Calculated properties

1. amorphous Al2O3 between W(110) electrodes with 6.2 more O per nm², O atom (bonded to 2 Al at 1.84 to 1.85 Å and 1 W at 2.17 Å; 3.1 Å from the defect's centre; 2.2 Å into the amorphous Al2O3 from the electrode's outer plane) at Al on W's site (in the electrode's outer plane) in a stack: r²SCAN ΔSCF (remark: atoms' shifts narrowly missed their lab check; one small model of the interface; the stack has a lower, rebuilt form; includes a wider rearrangement of the stack) O 1s binding energy shift with respect to the same atom without the defect -0.20 eV
2. hydroxylated (001) surface of monoclinic HfO2 with 7.6 bridging OH groups per nm², O atom (in C2H3O2; bonded to C; accepting 2 H bonds from O) of reacted acetic acid (split into C2H3O2 (on Hf) and H (on O)), surface concentration Γ = 0.95 nm⁻²: PBEsol ΔSCF on r²SCAN+rVV10 geometries (remark: not checked against measurements; other products may be lower) O 1s BE shift (reference: O attached to C in AcOH vapor) -1.48 eV
3. amorphous In-Ga-Zn oxide (In:Ga:Zn = 4:1:1), O atom (neighbours In at 2.10 Å (which has 5 O), In at 2.20 Å (6 O), In at 2.24 Å (6 O), In at 2.25 Å (6 O); 2.66 Å from the defect) at interstitial H (charge -1; as H on metal; nearest metals Zn at 1.7 Å, In at 2.3 Å, In at 2.4 Å, In at 2.5 Å and In at 3.0 Å): HSE06 ΔSCF on r²SCAN geometries (remark: not checked against measurements; a learned potential made the glass; usually not the lowest form at this charge; includes a lasting rearrangement of the glass; without the cell's charged background, about 0.2 eV higher per unit of positive charge) O 1s XPS binding energy shift vs. the mean over O atoms in the defect-free film 0.19 eV
4. In-Ga-Zn oxide (amorphous, 2:1:1 metal atomic ratio), O atom (neighbours Ga at 1.86 Å (which has 4 O), Ga at 1.90 Å (4 O), In at 2.26 Å (6 O); 2.5 Å from the defect) at interstitial H (charge -1; as H on metal; nearest metals Ga at 1.7 Å, Ga at 1.7 Å, Ga at 2.8 Å, Ga at 3.1 Å and Zn at 3.3 Å): r²SCAN ΔSCF (remark: not checked against measurements; a learned potential made the glass; usually not the lowest form at this charge; without the cell's charged background, about 0.2 eV higher per unit of positive charge) O 1s XPS binding energy shift vs. the mean over O atoms in the defect-free film -0.04 eV
5. amorphous Al2O3 film on amorphous In3GaZn2O8, O atom (bonded to 3 Al at 1.74 to 2.02 Å; 4.8 Å from the defect's centre; 0.2 Å into the amorphous Al2O3 from the interface) at an O vacancy with added NH (charge 0; 1.1 Å into the amorphous In3GaZn2O8 from the interface) in a stack: r²SCAN ΔSCF on HSE06 geometries (remark: atoms' shifts narrowly missed their lab check; one small model of the interface) O 1s binding energy shift with respect to the same atom without the defect 0.40 eV
6. sinoite (disilicon dinitride oxide), H_i, charge +1, atom: O with 2 Si at 1.61 to 1.66 Å, 3.6 Å from the defect: HSE06 ΔSCF on r²SCAN geometries (remark: such values missed their lab check) change in oxygen 1s binding energy from its perfect-crystal value 1.05 eV
7. In-Ga-Zn oxide (amorphous, 1:2:1 metal atomic ratio), O atom (neighbours Ga at 1.89 Å (which has 4 O), Ga at 1.89 Å (4 O), Ga at 1.98 Å (5 O)), non-defective cell, melt-quench realization 3: r²SCAN ΔSCF (remark: not checked against measurements; a learned potential made the glass) O 1s XPS binding energy shift vs. the mean over O atoms in the defect-free film 0.46 eV
8. amorphous InZnO_x (In/Zn = 1/1), O atom (neighbours Zn at 1.92 Å (which has 4 O), In at 2.18 Å (6 O), In at 2.23 Å (5 O), In at 2.38 Å (3 O); 3.76 Å from the defect) at an O vacancy (charge 0; the missing O was bonded to 2 In and 1 Zn; nearest metals In at 1.7 Å, Zn at 2.0 Å, In at 2.2 Å, In at 3.1 Å and Zn at 3.8 Å): LAK ΔSCF on r²SCAN geometries (remark: not checked against measurements; a learned potential made the glass) O 1s XPS binding energy shift vs. the mean over O atoms in the defect-free film 0.06 eV
9. In-Ga-Zn oxide (amorphous, 5:1:6 metal atomic ratio), O atom (of a hydroxyl; neighbours Zn at 2.15 Å (which has 5 O), Zn at 2.20 Å (5 O), In at 2.25 Å (5 O), In at 2.61 Å (6 O); H at 0.998 Å; 1.0 Å from the defect) at interstitial H (charge -1; as a hydroxyl; nearest metals Zn at 2.3 Å, Zn at 2.3 Å, Zn at 2.5 Å, In at 2.6 Å and Ga at 2.7 Å): r²SCAN ΔSCF (remark: a learned potential made the glass; it may ionize in a larger cell; metals trap two of the electrons, and in HSE06 such forms are almost never as stable as charge +1; includes a lasting rearrangement of the glass; without the cell's charged background, about 0.2 eV higher per unit of positive charge) O 1s XPS binding energy shift vs. the mean over O atoms in the defect-free film 0.97 eV
10. amorphous HfO2 on amorphous InGaZnO4, O atom (bonded to 1 In at 2.14 Å and 3 Hf at 2.21 to 2.40 Å; 1.5 Å into the amorphous HfO2 from the interface) in a stack: PBEsol ΔSCF on HSE06 geometries (remark: atoms' shifts narrowly missed their lab check; one small model of the interface; the band offset between the layers probably has the wrong sign) ΔE_B(O 1s) referenced to the average line position inside the a-InGaZnO4 layer -0.02 eV, O 1s XPS shift (initial-state part, referenced to the average peak position inside the amorphous InGaZnO4 film) -0.02 eV, final-state contribution to the O 1s core-level shift relative to the mean line inside the amorphous InGaZnO4 0.00 eV
11. amorphous InGaZnO4, O atom (neighbours Ga at 1.88 Å (which has 5 O), Zn at 2.08 Å (4 O), In at 2.12 Å (5 O), Zn at 2.44 Å (5 O)), defect-free, quenched sample 7: HSE06 ΔSCF on r²SCAN geometries (remark: not checked against measurements; a learned potential made the glass) O 1s XPS binding energy shift vs. the mean over O atoms in the defect-free film -0.37 eV
12. amorphous InGaO_x (In/Ga = 1/2), O atom (neighbours Ga at 1.81 Å (which has 4 O), Ga at 1.89 Å (6 O), In at 2.03 Å (5 O); 2.52 Å from the defect) at an O vacancy (charge 0; the missing O was bonded to 2 In and 2 Ga; nearest metals Ga at 1.8 Å, In at 1.8 Å, Ga at 2.2 Å, In at 2.8 Å and Ga at 3.5 Å): HSE06 ΔSCF on r²SCAN geometries (remark: not checked against measurements; a learned potential made the glass; includes a lasting rearrangement of the glass) O 1s XPS binding energy shift vs. the mean over O atoms in the defect-free film -0.21 eV
13. amorphous Al2O3 film on amorphous SiO2, O atom (bonded to 1 Si at 1.61 Å and 1 Al at 1.74 Å with an angle of 132°; 5.3 Å from the defect's centre; 0.5 Å into the amorphous Al2O3 from the interface) at an O vacancy (charge 0; 0.6 Å into the amorphous Al2O3 from the interface) in a stack: HSE06 ΔSCF (remark: atoms' shifts narrowly missed their lab check; one small model of the interface) O 1s binding energy shift with respect to the same atom without the defect -0.01 eV
14. amorphous SiO2 film on amorphous InGaZnO4, O atom (bonded to 1 H at 0.99 Å and 2 In at 2.03 to 2.08 Å; bonded to the added H; 1.2 Å into the amorphous InGaZnO4 from the interface) at an O vacancy with added H (charge +3; 1.8 Å into the amorphous InGaZnO4 from the interface) in a stack: r²SCAN ΔSCF on HSE06 geometries (remark: atoms' shifts narrowly missed their lab check; one small model of the interface; includes a wider rearrangement of the stack; atoms move off their sites; the passivant doesn't stay bonded at the defect) O 1s binding energy shift with respect to the same atom without the defect 2.89 eV
15. amorphous InZnO_x (In/Zn = 1/3), O atom (neighbours Zn at 1.94 Å (which has 4 O), Zn at 1.97 Å (4 O), In at 2.29 Å (5 O), In at 2.47 Å (6 O); 1.57 Å from the defect) at an O vacancy holding one H (charge -1; as H on metal; the missing O was bonded to 2 In and 2 Zn; nearest metals Zn at 1.8 Å, In at 2.0 Å, In at 2.3 Å, Zn at 2.4 Å and Zn at 3.3 Å): LAK ΔSCF on r²SCAN geometries (remark: not checked against measurements; a learned potential made the glass; it may ionize in a larger cell; metals trap two of the electrons, and in HSE06 such forms are almost never as stable as charge +1; without the cell's charged background, about 0.2 eV higher per unit of positive charge) O 1s XPS binding energy shift vs. the mean over O atoms in the defect-free film -0.73 eV
16. amorphous Al2O3 film on amorphous InGa3Zn2O8, O atom (bonded to 1 H at 0.98 Å, 1 Ga at 1.84 Å and 1 Zn at 1.99 Å; bonded to the added H; 1.7 Å into the amorphous InGa3Zn2O8 from the interface) at a Ga vacancy with added 2 H (charge -1; 2.4 Å into the amorphous InGa3Zn2O8 from the interface) in a stack: PBEsol ΔSCF on HSE06 geometries (remark: atoms' shifts narrowly missed their lab check; one small model of the interface; includes a wider rearrangement of the stack) oxygen 1s binding energy minus its average over the interior of the amorphous InGa3Zn2O8 lacking the defect 0.26 eV, initial-state component of the O 1s binding-energy shift, referenced to the average peak position inside the pristine a-InGa3Zn2O8 -0.55 eV, final-state shift ΔE_FS(O 1s) vs. the mean line inside a-InGa3Zn2O8 without the defect 0.81 eV
17. SiO2 on Si0.75Ge0.25(001) biaxially strained to the Si lattice constant, O atom (bonded to 2 Si at 1.65 Å with an angle of 150°; 3.8 Å from the defect's centre; 0.2 Å into the Si0.75Ge0.25 from the interface) at interstitial H (charge +1; 3.8 Å into the Si0.75Ge0.25 from the interface) in a stack: PBEsol ΔSCF on HSE06 geometries (remark: atoms' shifts narrowly missed their lab check; one small model of the interface; the alloy is an ordered stand-in) O 1s binding energy shift with respect to the same atom without the defect 0.35 eV, O 1s binding-energy shift excluding final-state screening, vs. the same atom with no defect 0.39 eV, core-hole screening contribution to the O 1s shift with respect to the same atom in the absence of the defect -0.04 eV
18. α-cristobalite SiO2 (101) with silanol number α_OH = 4.9 nm⁻² (single silanols), O atom (in C3H7O2Si; bonded to C and Si) of the adsorbed product of the step O-SiMe2(NMe2)* + HCOOH → O-SiMe2(O2CH)* + HNMe2 (earlier: SiMe2(NMe2)2 binds at O-H and loses NMe2 as HNMe2), surface concentration Γ = 0.61 nm⁻²: r²SCAN ΔSCF on r²SCAN+rVV10 geometries (remark: not checked against measurements; the product may have lower forms) O 1s BE shift (reference: O attached to C in HCOOH vapor) 0.69 eV, initial-state contribution to the oxygen 1s chemical shift from oxygen bonded to carbon in HCOOH vapour 1.91 eV, final-state contribution to the O 1s core-level shift relative to O bonded to C in gas-phase HCOOH -1.22 eV
19. amorphous InZnO_x (In/Zn = 1/5), O atom (neighbours Zn at 1.90 Å (which has 4 O), Zn at 2.00 Å (4 O), Zn at 2.00 Å (3 O), In at 2.37 Å (6 O); 3.14 Å from the defect) at interstitial H (charge -1; as H on metal; nearest metals Zn at 1.7 Å, Zn at 1.9 Å, Zn at 2.3 Å, Zn at 2.6 Å and Zn at 3.1 Å): LAK ΔSCF on r²SCAN geometries (remark: not checked against measurements; a learned potential made the glass; usually not the lowest form at this charge; without the cell's charged background, about 0.2 eV higher per unit of positive charge) O 1s XPS binding energy shift vs. the mean over O atoms in the defect-free film 0.13 eV
20. SiO2 on the polar faces of GaN, O atom (bonded to 2 Si at 1.61 to 1.63 Å with an angle of 148°; 1.3 Å into the amorphous SiO2 from the interface at the N face (000-1) of GaN) in a stack: PBEsol ΔSCF on HSE06 geometries (remark: atoms' shifts narrowly missed their lab check; one small model of the interface) ΔE_B(O 1s) referenced to the average line position inside the a-SiO2 layer -0.27 eV, O 1s XPS shift (initial-state part, referenced to the average peak position inside the amorphous SiO2 film) 0.34 eV, final-state contribution to the O 1s core-level shift relative to the mean line inside the amorphous SiO2 -0.61 eV
21. In2O3 in the amorphous phase, O atom (neighbours In at 2.13 Å (which has 5 O), In at 2.15 Å (6 O), In at 2.51 Å (6 O), In at 2.54 Å (6 O); 1.97 Å from the defect) at an O vacancy (charge +2; the missing O was bonded to 4 In; nearest metals In at 2.0 Å, In at 2.4 Å, In at 2.5 Å, In at 2.7 Å and In at 3.2 Å): LAK ΔSCF on r²SCAN geometries (remark: not checked against measurements; a learned potential made the glass; includes a lasting rearrangement of the glass; without the cell's charged background, about 0.2 eV higher per unit of positive charge) O 1s XPS binding energy shift vs. the mean over O atoms in the defect-free film 0.47 eV
22. In-Ga-Zn oxide (amorphous, 3:1:2 metal atomic ratio), O atom (neighbours Ga at 1.87 Å (which has 4 O), In at 2.15 Å (5 O), In at 2.17 Å (5 O); 2.83 Å from the defect) at an O vacancy holding one H (charge +1; as H on metal; the missing O was bonded to 1 In, 1 Ga and 2 Zn; nearest metals Zn at 2.0 Å, Zn at 2.0 Å, In at 2.5 Å, Ga at 2.9 Å and Ga at 3.2 Å): HSE06 ΔSCF on r²SCAN geometries (remark: not checked against measurements; a learned potential made the glass; without the cell's charged background, about 0.2 eV higher per unit of positive charge) O 1s XPS binding energy shift vs. the mean over O atoms in the defect-free film 0.32 eV
23. In-Ga-Zn oxide (amorphous, 3:1:1 metal atomic ratio), O atom (neighbours Zn at 1.91 Å (which has 4 O), In at 2.10 Å (6 O), In at 2.14 Å (5 O); 2.8 Å from the defect) at interstitial H (charge -1; as H on metal; nearest metals Zn at 1.7 Å, In at 1.9 Å, Zn at 2.3 Å, In at 2.7 Å and In at 3.3 Å): HSE06 ΔSCF on r²SCAN geometries (remark: not checked against measurements; a learned potential made the glass; usually not the lowest form at this charge; includes a lasting rearrangement of the glass; without the cell's charged background, about 0.2 eV higher per unit of positive charge) O 1s XPS binding energy shift vs. the mean over O atoms in the defect-free film -0.85 eV
24. In-Ga-Zn oxide (amorphous, 2:2:1 metal atomic ratio), O atom (of a hydroxyl; neighbours Zn at 1.99 Å (which has 4 O), In at 2.15 Å (6 O); H at 0.986 Å; 0.99 Å from the defect) at interstitial H (charge +1; as a hydroxyl; nearest metals Zn at 2.3 Å, Zn at 2.5 Å, In at 2.7 Å, Ga at 2.9 Å and Ga at 3.0 Å): HSE06 ΔSCF on r²SCAN geometries (remark: a learned potential made the glass; includes a lasting rearrangement of the glass; without the cell's charged background, about 0.2 eV higher per unit of positive charge) O 1s XPS binding energy shift vs. the mean over O atoms in the defect-free film 0.67 eV
25. monoclinic HfO2(001) slab supported on non-crystalline SiO2, O atom (bonded to 1 Si at 1.65 Å and 2 Hf at 2.11 to 2.37 Å; 1.6 Å from the defect's centre; 0.1 Å into the amorphous SiO2 from the interface) at an O vacancy with added 2 H (charge +2; 0.1 Å into the monoclinic HfO2 from the interface) in a stack: HSE06 ΔSCF (remark: atoms' shifts narrowly missed their lab check; one small model of the interface; includes this model's interface dipole) O 1s binding energy shift with respect to the average peak position within the monoclinic HfO2 without the defect 1.89 eV
26. Si(100)-(2×1):H with H–Si–Si–H dimers, O atom (in C3H7O; bonded to C, and to Si of the surface) of reacted acetone (turned into C3H7O (with H from the slab, on Si)), surface concentration Γ = 0.85 nm⁻²: PBEsol ΔSCF on r²SCAN+rVV10 geometries (remark: not checked against measurements; other products may be lower) core-level O 1s binding-energy shift (relative to O bonded to C in gaseous acetone) -1.74 eV
27. monoclinic ZrO2 (P21/c), Pt on Zr's site, charge 0, atom: O with 1 Pt at 1.98 Å and 2 Zr at 2.08 to 2.12 Å, 2.0 Å from the defect: HSE06 ΔSCF on r²SCAN geometries (remark: such values missed their lab check) ΔE_B(O 1s) relative to the same site in the perfect lattice 0.66 eV, O 1s XPS chemical shift vs. the mean of all oxygen sites in the defect-free crystal 0.41 eV
28. In-Ga-Zn oxide (amorphous, 1:1:2 metal atomic ratio), O atom (neighbours Ga at 1.84 Å (which has 4 O), Ga at 1.89 Å (5 O), Zn at 1.92 Å (5 O)), non-defective cell, melt-quench realization 2: HSE06 ΔSCF on r²SCAN geometries (remark: not checked against measurements; a learned potential made the glass) O 1s XPS binding energy shift vs. the mean over O atoms in the defect-free film 0.06 eV
29. a-HfO2 between two Ti3AlC(001) contacts, O atom (bonded to 1 Al at 1.82 Å, 2 Ti at 1.99 to 2.23 Å and 1 Hf at 2.08 Å; 1.0 Å outside the electrode's outer plane) in a stack: LAK ΔSCF on r²SCAN geometries (remark: atoms' shifts narrowly missed their lab check; one small model of the interface; the stack's own moments are left out; the shift's zero is unsure by a few tenths of an eV) ΔBE(O 1s) vs. the mean in amorphous HfO2 at 3–5.5 Å from the metal -0.41 eV
30. Hf0.5Zr0.5O2/SiO2/Si(001), O atom (bonded to 1 Si at 1.60 Å and 2 Hf at 2.21 to 2.35 Å; 0.2 Å into the amorphous Hf0.5Zr0.5O2 from the SiO2/Hf0.5Zr0.5O2 interface nearest the channel's upper face) in a stack: HSE06 ΔSCF (remark: atoms' shifts narrowly missed their lab check; one small model of the interface; includes this model's interface dipole) ΔBE(O 1s) vs. the interior mean of the a-SiO2 on the channel's top surface -0.88 eV
31. bare β-Ga2O3(010), O atom (in C5HF6O2; bonded to C; accepting an H bond from O) of reacted hexafluoroacetylacetone (enol) (split into C5HF6O2 (on Ga and O) and H (on O)), coverage 0.73 per nm²: r²SCAN ΔSCF on r²SCAN+rVV10 geometries (remark: not checked against measurements; the surface is metastable, as it has a lower form; other products may be lower) core-level O 1s binding-energy shift (relative to O bonded to C in gaseous Hhfac) -1.30 eV, initial-state part of the O 1s shift (relative to O bonded to C in gaseous Hhfac) -0.16 eV, final-state (screening) part of the O 1s shift (relative to O bonded to C in gaseous Hhfac) -1.14 eV
32. In-Ga-Zn oxide (amorphous, 1:4:1 metal atomic ratio), O atom (neighbours Ga at 1.85 Å (which has 5 O), Ga at 1.93 Å (6 O), In at 2.31 Å (5 O); 2.59 Å from the defect) at interstitial H (charge -1; as H on metal; nearest metals In at 1.9 Å, In at 2.0 Å, Zn at 2.8 Å, In at 2.9 Å and Ga at 3.2 Å): HSE06 ΔSCF on r²SCAN geometries (remark: not checked against measurements; a learned potential made the glass; usually not the lowest form at this charge; without the cell's charged background, about 0.2 eV higher per unit of positive charge) O 1s XPS binding energy shift vs. the mean over O atoms in the defect-free film -1.08 eV